First-principles data

DFT (r2SCAN) run on Rh3(AsO4)(PO4)2 (space group Cmcm, orthorhombic) finished: Fröhlich coupling α of the holes = 1.24, binding of the holes' large polaron = 113.2 meV, mass of the holes' large polaron = 2.348 mₑ, mean energy of the longitudinal polar phonons = 90 meV, electronic permittivity behind the polarons = 5.09, static permittivity behind the polarons = 8.0
DFT (r2SCAN) run on Zn3CrN4 (space group Pmn21, orthorhombic) finished: Fröhlich coupling α of the holes = 0.82, binding of the holes' large polaron = 57.4 meV, mass of the holes' large polaron = 1.205 mₑ, mean energy of the longitudinal polar phonons = 69 meV, electronic permittivity behind the polarons = 8.76, static permittivity behind the polarons = 17.0